First-principles data

Within DFT (PBEsol), Sn on the Si site at the (112)[11̄0] symmetric tilt grain boundary in C11b WSi₂ (one solute atom per 0.82 nm²) (remark: not checked against measurements; the solute relaxes over 1 Å off that site) is found to have a lowest segregation energy, referenced to a substitutional site in bulk WSi₂ (negative values favour segregation) of -1.02 eV.